Calculated properties

When VCr2Fe [F-43m] is calculated with r²SCAN, the mean atomic spin moment of vanadium including its induced spin density is 1.77 Bohr magnetons and the mean atomic spin moment of iron including its induced spin density is 2.65 Bohr magnetons.
When Pr2Fe2Si2C [C2/m, monoclinic] is calculated with r²SCAN (remark: With all its spins parallel, the crystal lies 77 meV per spin above this order in r2SCAN, which is far less than in the model. So its spins don't follow the model, and none of these values can be relied on), the mean atomic spin moment of iron including its induced spin density is 1.51 Bohr magnetons.